Calculations on the polar Pca2₁ phase of ZrO2 with 6.25 cat.% Ba and compensating vacancies on 3.12% of O sites (Zr30Ba2O62 SQS (one configuration), (111) film, in-plane strain 0% biaxial, single domain, long axis labelled 1, polarization axis labelled 3 with its sense taken from the fluorite parent) with r2SCAN+rVV10 (remark: not checked against measurements) yield a piezoelectric coefficient e33 of -1.75 C/m2, a piezoelectric coefficient e31 of -1.60 C/m2, a piezoelectric coefficient e32 of -2.32 C/m2, a piezoelectric coefficient e15 of -0.33 C/m2 and a piezoelectric coefficient e24 of 0.52 C/m2.
With DFT (r2SCAN), we obtain for wurtzite GaN co-doped with Mg (4.17% of cation sites) and Ta (2.08% of cation sites) (single-domain, fully relaxed Ga45Mg2TaN48 supercell, one special quasi-random structure) (remark: not checked against measurements) a piezoelectric coefficient e33 of 0.79 C/m2, a piezoelectric coefficient e31 of -0.40 C/m2, a piezoelectric coefficient e15 of -0.27 C/m2 and an e31,f of -0.61 C/m2.
With DFT (PBEsol), we obtain for boron-doped wurtzite Al0.67Sc0.33N (4.17% of cation sites) (single-domain, fully relaxed Al30Sc16B2N48 supercell, one special quasi-random structure) (remark: not checked against measurements) a piezoelectric coefficient e33 of 3.00 C/m2, a piezoelectric coefficient e31 of -0.81 C/m2, a piezoelectric coefficient e15 of -0.23 C/m2 and an e31,f of -2.97 C/m2.
Calculations on polar orthorhombic (Pca2_1) Hf0.5Zr0.5O2, Al on 6.25% of cation sites, compensating O vacancies on 1.56% of O sites, uncompensated O vacancies on 3.12% of O sites (zero stress, single Hf15Zr15Al2O61 SQS, single domain, axis 1 ∥ long axis, axis 3 ∥ P (fluorite reference)) with DFT (LDA) (remark: not checked against measurements) yield a piezoelectric coefficient e33 of -1.36 C/m2, a piezoelectric coefficient e31 of -0.92 C/m2, a piezoelectric coefficient e32 of -1.02 C/m2, a piezoelectric coefficient e15 of -0.06 C/m2 and a piezoelectric coefficient e24 of 0.94 C/m2.
With DFT (PBEsol), we obtain for magnesium-doped wurtzite ZnO (16.7% of cation sites) ((0001) thin film under -2% biaxial strain, one quasirandom Zn40Mg8O48 supercell, monodomain state) (remark: not checked against measurements) a piezoelectric coefficient e33 of 1.05 C/m2, a piezoelectric coefficient e31 of -0.76 C/m2, a piezoelectric coefficient e15 of -0.57 C/m2 and an e31,f of -1.25 C/m2.
Calculations on the polar Pca2₁ phase of Hf0.5Zr0.5O2 with 6.25 cat.% Ga and compensating vacancies on 1.56% of O sites (Hf15Zr15Ga2O63 SQS (one configuration), (111) film, in-plane strain +1% biaxial, single domain, long axis labelled 1, polarization axis labelled 3 with its sense taken from the fluorite parent) with DFT (PBEsol) (remark: not checked against measurements) yield a piezoelectric coefficient e33 of -1.18 C/m2, a piezoelectric coefficient e31 of -1.82 C/m2, a piezoelectric coefficient e32 of -1.56 C/m2, a piezoelectric coefficient e15 of -0.30 C/m2 and a piezoelectric coefficient e24 of 0.86 C/m2.
Calculations on wurtzite AlN co-doped with Be (12.5% of cation sites) and Zr (12.5% of cation sites) (single-domain, fully relaxed Al36Be6Zr6N48 supercell, one special quasi-random structure) with DFT (r2SCAN) (remark: not checked against measurements; linear only in small strains; functionals disagree widely) yield a piezoelectric coefficient e33 of 1.46 C/m2.
With DFT (r2SCAN), we obtain for the polar Pca2₁ phase of Hf0.5Zr0.5O2 with 12.5 cat.% Tb and compensating vacancies on 3.12% of O sites (zero stress, single Hf14Zr14Tb4O62 SQS, single domain, axis 1 ∥ long axis, axis 3 ∥ P (fluorite reference)) (remark: not checked against measurements; functionals disagree widely) a piezoelectric coefficient e33 of -0.62 C/m2.
Calculations on polar orthorhombic Hf0.5Zr0.5O2 with Ce substituting for 6.25% of the cations (Hf15Zr15Ce2O64 SQS (one configuration), (111) film, in-plane strain 0% biaxial, single domain, long axis labelled 1, polarization axis labelled 3 with its sense taken from the fluorite parent) with DFT (LDA) (remark: not checked against measurements) yield a piezoelectric coefficient e33 of -1.65 C/m2, a piezoelectric coefficient e31 of -1.16 C/m2, a piezoelectric coefficient e32 of -1.50 C/m2, a piezoelectric coefficient e15 of -0.11 C/m2 and a piezoelectric coefficient e24 of 0.76 C/m2.
With DFT (r2SCAN), we obtain for polar orthorhombic (Pca21) Hf0.5Zr0.5O2 with Be on 3.12% of the cation sites and compensating vacancies on 1.56% of the O sites ((001) film at 0% biaxial strain, one quasi-random Zr16Hf15BeO63 cell, single domain, axis 1 the long one and 3 along the polarization as counted from fluorite) (remark: not checked against measurements) a piezoelectric coefficient e33 of -1.21 C/m2, a piezoelectric coefficient e31 of -1.59 C/m2, a piezoelectric coefficient e32 of -1.52 C/m2, a piezoelectric coefficient e15 of -0.24 C/m2 and a piezoelectric coefficient e24 of 0.67 C/m2.
Calculations on scandium-doped wurtzite AlN (50% of cation sites) ((0001) thin film under -2% biaxial strain, one quasirandom Al24Sc24N48 supercell, monodomain state) with r2SCAN+rVV10 (remark: not checked against measurements) yield a piezoelectric coefficient e33 of 2.84 C/m2, a piezoelectric coefficient e31 of -0.82 C/m2, a piezoelectric coefficient e15 of -0.24 C/m2 and an e31,f of -3.30 C/m2.
Calculations on HfO2 in the polar orthorhombic phase (space group Pca2_1, No. 29) with uncompensated V_O on 1.56% of O sites (single-domain (111)-oriented film, +2% biaxial strain, Hf32O63 supercell, axis 1 along the long axis, axis 3 along the polarization referenced to fluorite) with r2SCAN+rVV10 (remark: not checked against measurements) yield a piezoelectric coefficient e33 of -1.51 C/m2, a piezoelectric coefficient e31 of -2.28 C/m2, a piezoelectric coefficient e32 of -1.61 C/m2, a piezoelectric coefficient e15 of -0.40 C/m2 and a piezoelectric coefficient e24 of 0.63 C/m2.
With DFT (r2SCAN), we obtain for lanthanum-doped wurtzite GaN (33.3% of cation sites) ((0001) thin film under -2% biaxial strain, one quasirandom Ga32La16N48 supercell, monodomain state) (remark: not checked against measurements; functionals disagree widely) a piezoelectric coefficient e33 of 0.17 C/m2.
With hybrid DFT (HSE06), we obtain for wurtzite Al0.67Sc0.33N co-doped with Mg (8.33% of cation sites) and Ti (8.33% of cation sites) (single-domain, fully relaxed Al24Sc16Ti4Mg4N48 supercell, one special quasi-random structure) (remark: not checked against measurements; functionals disagree widely) a piezoelectric coefficient e33 of 3.22 C/m2.
Calculations on cation-codoped polar orthorhombic ZrO2 containing Y (6.25% of cation sites) and Ta (6.25% of cation sites) (Zr28Y2Ta2O64 SQS (one configuration), (001) film, in-plane strain 0% biaxial, single domain, long axis labelled 1, polarization axis labelled 3 with its sense taken from the fluorite parent) with r2SCAN+rVV10 (remark: not checked against measurements) yield a piezoelectric coefficient e33 of -1.69 C/m2, a piezoelectric coefficient e31 of -1.74 C/m2, a piezoelectric coefficient e32 of -1.86 C/m2, a piezoelectric coefficient e15 of -0.24 C/m2 and a piezoelectric coefficient e24 of 0.76 C/m2.
With DFT (PBEsol), we obtain for polar orthorhombic (Pca21) Hf0.5Zr0.5O2 ((101) film at -1% biaxial strain, one quasi-random Hf16Zr16O64 cell, single domain, axis 1 the long one and 3 along the polarization as counted from fluorite) (remark: not checked against measurements) a piezoelectric coefficient e33 of -1.57 C/m2, a piezoelectric coefficient e31 of -1.43 C/m2, a piezoelectric coefficient e32 of -1.72 C/m2, a piezoelectric coefficient e15 of -0.23 C/m2 and a piezoelectric coefficient e24 of 0.71 C/m2.
With DFT (PBEsol), we obtain for wurtzite AlN co-doped with Ga (12.5% of cation sites) and Gd (12.5% of cation sites) (single-domain, fully relaxed Al36Ga6Gd6N48 supercell, one special quasi-random structure) (remark: not checked against measurements) a piezoelectric coefficient e33 of 1.58 C/m2, a piezoelectric coefficient e31 of -0.63 C/m2, a piezoelectric coefficient e15 of -0.41 C/m2 and an e31,f of -1.25 C/m2.
With r2SCAN+rVV10, we obtain for the polar Pca2₁ phase of HfO2 with 3.12 cat.% Ca and compensating vacancies on 1.56% of O sites (zero stress, single Hf31CaO63 SQS, single domain, axis 1 ∥ long axis, axis 3 ∥ P (fluorite reference)) (remark: not checked against measurements) a piezoelectric coefficient e33 of -1.30 C/m2, a piezoelectric coefficient e31 of -1.36 C/m2, a piezoelectric coefficient e32 of -1.44 C/m2, a piezoelectric coefficient e15 of -0.20 C/m2 and a piezoelectric coefficient e24 of 0.58 C/m2.
Calculations on scandium-doped wurtzite AlN (27.1% of cation sites) ((0001) thin film under 0% biaxial strain, one quasirandom Al35Sc13N48 supercell, monodomain state) with DFT (r2SCAN) (remark: not checked against measurements) yield a piezoelectric coefficient e33 of 2.16 C/m2, a piezoelectric coefficient e31 of -0.69 C/m2, a piezoelectric coefficient e15 of -0.25 C/m2 and an e31,f of -1.83 C/m2.
Calculations on wurtzite Al0.67Sc0.33N with La on 8.33% of the cation sites ((0001) film at +2% biaxial strain, one quasi-random Al28Sc16La4N48 cell, single domain) with r2SCAN+rVV10 (remark: not checked against measurements) yield a piezoelectric coefficient e33 of 2.94 C/m2, a piezoelectric coefficient e31 of -0.62 C/m2, a piezoelectric coefficient e15 of -0.30 C/m2 and an e31,f of -2.63 C/m2.
With DFT (PBEsol), we obtain for wurtzite AlN with Sc on 25% of the cation sites, with the dopants filling whole columns along c (stress-free, Al36Sc12N48 cell, single domain) a piezoelectric coefficient e33 of 2.30 C/m2, a piezoelectric coefficient e31 of -0.74 C/m2, a piezoelectric coefficient e15 of -0.29 C/m2 and an e31,f of -1.96 C/m2.
With DFT (PBEsol), we obtain for GaN in the B4 (wurtzite) structure ((0001) film, +2% biaxial strain, single-domain) (remark: not checked against measurements) a piezoelectric coefficient e33 of 0.97 C/m2, a piezoelectric coefficient e31 of -0.23 C/m2, a piezoelectric coefficient e15 of -0.19 C/m2 and an e31,f of -0.47 C/m2.
Calculations on polar orthorhombic (Pca21) Hf0.5Zr0.5O2 with Mg on 3.12% of the cation sites and compensating vacancies on 1.56% of the O sites ((001) film at -1% biaxial strain, one quasi-random Zr16Hf15MgO63 cell, single domain, axis 1 the long one and 3 along the polarization as counted from fluorite) with DFT (r2SCAN) (remark: not checked against measurements) yield a piezoelectric coefficient e33 of -0.85 C/m2, a piezoelectric coefficient e31 of -1.15 C/m2, a piezoelectric coefficient e32 of -1.54 C/m2, a piezoelectric coefficient e15 of -0.15 C/m2 and a piezoelectric coefficient e24 of 0.74 C/m2.
With r2SCAN+rVV10, we obtain for HfO2 in the polar orthorhombic Pca2_1 structure with Al replacing 6.25% and Sc replacing 6.25% of the cations, charge-balanced by vacancies on 3.12% of the O sites (zero stress, single Hf28Al2Sc2O62 SQS, single domain, axis 1 ∥ long axis, axis 3 ∥ P (fluorite reference)) (remark: not checked against measurements; functionals disagree widely) a piezoelectric coefficient e33 of 0.41 C/m2.